DFT results

We ran PBEsol ΔSCF on r²SCAN+rVV10 geometries on a C atom (in C4H10Al; bonded to 2 H, C and Al; one of 2 alike) of reacted AlEt3 (split into C4H10Al (on O) and C2H5 (on Si)) on a-SiO$_2$ (4.1 OH/nm²) (areal coverage of 0.69 per square nanometer) (remark: its lab check passed, but had no case like this; one small patch, and a learned potential made the glass; the surface is metastable, as it has a lower form; other products may be lower) and found that its core-level C 1s binding energy (from the vacuum level of the adsorbate-free surface, calibrated to one measured line) is 289.35 eV.

We ran PBEsol ΔSCF on r²SCAN+rVV10 geometries on a C atom (bonded to 3 H and C; one of 2 alike) of intact adsorbed AlMe2(OiPr) on a-Al$_2$O$_3$ (7.2 OH/nm²) (areal coverage of 0.90 per square nanometer) (remark: its lab check passed, but had no case like this; one small patch, and a learned potential made the glass; the surface is metastable, as it has a lower form; a bond of the surface opens) and found that its core-level C 1s binding energy (from the vacuum level of the adsorbate-free surface, calibrated to one measured line) is 289.81 eV.